{"compound": "Fe2B(101) surface", "space_group": "No. 140", "system": "film thickness 6.4 Å", "method": "GGA-PBEsol", "density of electronic states g(E) within roughly 0.2 eV on either side of the Fermi level [states/eV per atom]": 0.836, "degree of spin polarisation around EF [%]": -34.76, "maximum local spin moment [Bohr magnetons]": 2.353}
{"compound": "NiPtCoMn", "system": "film with its surfaces parallel to the (110) planes, thickness: approx. 8 Å, indexing: ordered cell, substitution: W for outermost Mn", "method": "AM05", "density of electronic states g(E) within roughly 0.2 eV on either side of the Fermi level [states/eV per atom]": 1.231, "degree of spin polarisation around EF [%]": -30.70, "maximum local spin moment [Bohr magnetons]": 2.539}
{"compound": "FeMnNi2", "space_group": "No. 123", "method": "DFT-LDA", "density of electronic states g(E) within roughly 0.2 eV on either side of the Fermi level [states/eV per atom]": 0.959, "average Fermi velocity [10⁵ m/s]": 2.901, "degree of spin polarisation around EF [%]": -27.93, "maximum local spin moment [Bohr magnetons]": 3.196}
{"compound": "WNbGe2Si2", "system": "film with its surfaces parallel to the (100) planes, thickness: approx. 12 Å, indexing: ordered cell, substitution: V for outermost Ge", "method": "GGA-PBEsol", "density of electronic states g(E) within roughly 0.2 eV on either side of the Fermi level [states/eV per atom]": 0.665}
{"compound": "MoTi2Si6", "space_group": "No. 21", "method": "r²SCAN", "density of electronic states g(E) within roughly 0.2 eV on either side of the Fermi level [states/eV per atom]": 0.272}
{"compound": "CoFeB2(010) surface", "space_group": "No. 11", "system": "film thickness 9.0 Å", "method": "GGA-PBE", "density of electronic states g(E) within roughly 0.2 eV on either side of the Fermi level [states/eV per atom]": 0.631, "degree of spin polarisation around EF [%]": -53.51, "maximum local spin moment [Bohr magnetons]": 1.817}
{"compound": "In2Ir(010) surface", "space_group": "No. 70", "system": "film thickness 7.5 Å", "method": "GGA-PBE", "density of electronic states g(E) within roughly 0.2 eV on either side of the Fermi level [states/eV per atom]": 0.649}
{"compound": "Ti2SiGe3", "space_group": "C2", "system": "(100) surface, 8.7 Å film", "method": "GGA-PBEsol", "density of electronic states g(E) within roughly 0.2 eV on either side of the Fermi level [states/eV per atom]": 0.563}